First-principles data

Mo(111)–SnO monolayer interface by r2SCAN+rVV10 with HSE06 band edges (remark: this method failed a lab check: a barrier's change between two contacts, against spectra) => n-type Schottky barrier height 1.764 eV, p-type Schottky barrier height 2.224 eV